First-principles data

## Ba4AlInSn2As2 (space group Pm, monoclinic)
SCAN results
remark: doubtful: it includes the strain energy of another functional's geometry
E_form: -0.89 eV atom⁻¹